Within GGA-PBE, hcp hafnium in No. 194 is found to have a B0 of 108 GPa. In the lab, it shows a bulk modulus of 109 GPa (hcp).

Pb5SSe4 in No. 71 was studied in GGA-PBEsol, where its calculated minimum direct energy gap equals 0.171 eV.

Hg2STe in No. 156 was studied in GGA-PBEsol, where its G_VRH equals 12.65 GPa, its E_VRH equals 34.87 GPa, its single-crystal elastic constant C11 equals 63.96 GPa, its single-crystal elastic constant C12 equals 41.05 GPa, its single-crystal elastic constant C13 equals 34.17 GPa and its single-crystal elastic constant C33 equals 82.37 GPa.

Within PBE+D3(BJ), SnSi4C5 in R3m is found to have an orientationally averaged effective hole mass (harmonic average) of 0.589 m_e.

NbWS2Se2 in P-6m2 was studied in GFN1-xTB (tight binding) (remark: without LO-TO splitting), where its top zone-centre optical mode equals 433 cm-1.

Ni3Cu3Sn2 intermetallic in No. 6 was studied in RPBE, where its density of states within about 0.2 eV of the Fermi energy equals 0.513 states/eV per atom.

CoAgAl2 intermetallic in No. 123 was studied in MACE-MPA-0 (machine-learned potential), where its heat of formation equals -0.33 eV atom⁻¹.

Within r²SCAN, Hg2BrI in No. 107 (keeping the Hg2ClI lattice) is found to have a nearest-neighbor distance averaged over all atoms of 2.620 Å and an average first-shell bond length around the Br site of 2.583 Å.

MnFe intermetallic in No. 123 (uniaxially strained by +0.8% along [001]) was studied in MACE-MPA-0 (machine-learned potential), where its min. optical phonon freq. at Γ (imag. as negative) equals 79.27 cm-1.

Pd3NiGe4 in Pm was studied in GGA-PBEsol, where its density of states within about 0.2 eV of the Fermi energy equals 0.283 states/eV per atom.

SiGe in No. 166 ((10-10) biaxial strain, ε = +3%) was studied in LAK, where its min. optical phonon freq. at Γ (imag. as negative) equals 98.60 cm-1.

Within GGA-PBEsol, AuAg2In in P-6m2 is found to have a heat of formation of 0.01 eV atom⁻¹.